Task: estimate the GGA-PBE result for the (100) surface of Y2Sc2InN5 [C2/m] (9.6 Å film).
Answer: average nearest-neighbor distance 2.160 angstrom, distance between the top and bottom atomic planes of the slab 8.242 angstrom and shortest interatomic distance d_min 2.020 angstrom

Task: estimate the GGA-PBEsol result for the CsCl-type AlFe(110) surface (film 8.0 angstroms in thickness).
Answer: average nearest-neighbor distance 2.485 angstrom, distance between the top and bottom atomic planes of the slab 6.564 angstrom and shortest interatomic distance d_min 2.470 angstrom

Task: estimate the GGA-PBEsol result for a neutral H interstitial in rock-salt RbBr [Fm-3m] (32-atom cell).
Answer: maximum atomic displacement in the host lattice 0.004 angstrom

Task: estimate the r²SCAN+D3(BJ) result for a 2D sheet of ordered In₀.₅Ga₀.₅Se [R3m, no. 160] (1 ML) (remark: doubtful: it includes the strain energy of another functional's geometry).
Answer: ΔH_f -0.59 eV per atom